Computed values

amorphous SiO2 with a methylated surface, used as a model of SiOCH, having 2.8 Si-CH3 and 1.4 OH per square nanometer, (tert-butylimido)tris(dimethylamido)tantalum adsorbed on a full inhibitor layer of (dimethylamino)trimethylsilane (bound by SiMe3(NMe2) + H* → SiC3H9* + C2H7N; 0.7 per nm²), 1.45 nm² cell, gas at 10 Pa by transition-state theory on HSE06-D3(BJ)//r2SCAN+rVV10 (remark: not checked against measurements; one patch of a glass that a learned potential made; the slab may have a lower form; with estimated vibrations) => base-10 logarithm of the equilibrium fractional coverage of the intact adsorbate at 250 °C, without reactions -6.3
gaseous PMe2(iPr), name: isopropyldimethylphosphine by ωB97M-V without VV10//ωB97X-D3(BJ) (remark: not checked against measurements) => isotropic static electronic polarizability 13.8 Å3
non-crystalline In–Ga–Zn oxide with [In]:[Ga]:[Zn] = 1:1:2, Zn atom (bonded to 4 O; 3.92 Å from the defect) at an O vacancy (charge +2; the missing O was bonded to 2 In and 2 Zn; nearest metals In at 2.0 Å, Zn at 2.4 Å, In at 2.5 Å, Zn at 3.2 Å and Zn at 3.3 Å) by DFT-r2SCAN (remark: not checked against measurements; a learned potential made the glass; includes a lasting rearrangement of the glass; without the cell's charged background, about 0.2 eV higher per unit of positive charge; with the core hole its sign may differ) => initial-state Zn 1s core-level binding energy shift relative to the Zn average in the defect-free film 0.21 eV, initial-state Zn 1s core-level binding energy shift relative to the same atom in the defect-free structure 0.20 eV
the fourth transition state in the aqueous cleavage of the Si-O bond of Si(NH2)2(OH)-OSiH3 (a cluster model of silicon oxynitride) by HF with H3O⁺, 3 further explicit waters, etchant at 1 mol/L, its parts already together, associative path; at this point: 2 H transfers by ωB97M-V/SMD//B3LYP-D4 => Wiberg index of the scissile Si–O bond to the leaving group 0.55, intrinsic atomic orbital (IAO) charge on the Si center 1.83 e, leaving-oxygen IAO charge -1.00 e
electron-impact cracking of SbBr2(NH2) gas to SbBr2⁺ + NH2 + 2e⁻ by B2GP-PLYP-D3(BJ)//ωB97X-D3(BJ) (remark: not checked against measurements) => reaction threshold energy from thermochemistry at 0 K 10.81 eV
an adlayer of acac on Ru(0001), 1.59 nm² cell, acac: acetylacetonate by r2SCAN+rVV10//rev-vdW-DF2 (remark: not checked against measurements) => Ē_f per adsorbate (θ = 4.4 nm⁻², zero of energy: CH4(g), H2O(g), H2(g)) 4.96 eV
the gas-phase oxidative addition MoCl4 + SiH4 → MoH(SiH3)Cl4 by PW6B95-D3(BJ)//ωB97X-D3(BJ) (remark: the same calculation in ωB97M-V missed its lab check on transition metals' reaction enthalpies; a species has a lower, rearranged form) => heat of reaction ΔH at 298 K 118.2 kJ mol⁻¹
(0001) surface of β-Si3N4 bearing 6.0 Si-H bonds and 6.0 NH groups per square nanometer, reaction N-H* + RuO4 → N-RuO3(OH)*, 1.50 nm² cell, gas at 10 Pa by transition-state theory on r2SCAN+rVV10 (remark: this method missed its lab check on sticking probabilities; an electron probably moves on adsorption; the product can fall back, so it assumes a further step that takes 1 s; with estimated vibrations) => log10(net TOF / s⁻¹) at 150 °C, without competing reactions -23.0, log10(net TOF / s⁻¹) at 250 °C, without competing reactions -20.8, log10(net TOF / s⁻¹) at 350 °C, without competing reactions -19.4, log10(net TOF / s⁻¹) at 450 °C, without competing reactions -18.3
bulk crystalline HfF4 [C2/c], etch reaction HfF4(s) + NH3(g) → HfF4(NH3)(g) by rev-vdW-DF2//r2SCAN+rVV10 (remark: only r2SCAN+rVV10 has a lab check's verdict) => overall reaction energy, normalized per atom removed 0.99 eV
hydrogen-terminated silicon (110) surface with one H atom on each topmost Si, reaction Si-H* + SiH3Cl → Si-SiH3* + HCl, 1.25 nm² cell, gas at 10 Pa by transition-state theory on rev-vdW-DF2//r2SCAN+rVV10 (remark: this method missed its lab check on sticking probabilities; with estimated vibrations) => common logarithm of the forward reaction rate coefficient (per second, from the adsorbed state) at 250 °C -8.9
the gas-phase dissociative ionization e⁻ + As(O)H → AsO + H⁺ + 2 e⁻ by CCSD(T)//ωB97X-D3(BJ) (remark: not checked against measurements) => reaction threshold energy from thermochemistry at 0 K 16.10 eV
the gas-phase dissociative ionization e⁻ + B(OMe)2 → B(OMe) + OCH3⁺ (rearranged) + 2 e⁻ by r2SCAN-D4//ωB97X-D3(BJ) (remark: not checked against measurements) => reaction threshold energy from thermochemistry at 0 K 11.21 eV
isolated neutral Ar–Ga diatomic system, lowest electronic state found, classical scattering by the repulsive part of the potential, Ga striking Ar at rest, by laboratory energy by scalar-relativistic r2SCAN (remark: not checked against measurements) => nuclear stopping cross section at 275 eV 455 eV Å², nuclear stopping cross section at 824 eV 773 eV Å², nuclear stopping cross section at 2745 eV 1310 eV Å², nuclear stopping cross section at 8236 eV 1910 eV Å²
gaseous Si5H12⁻, doublet, anion of: neopentasilane by ωB97X-D3(BJ) => zero-point energy correction 2.674 eV
vapor-phase Sr(O2CH) splitting into one strontium atom and O2CH by CCSD(T)//ωB97X-D3(BJ) (remark: not checked against measurements) => BDE(0 K) 4.79 eV
gas-phase reaction SnMe3(NH2) → SnMe2(NH2) + Me by PBE0-D3(BJ) => BDE_298 271.5 kJ mol⁻¹, reaction entropy change at 298 K, 1 bar 151 J/(mol K)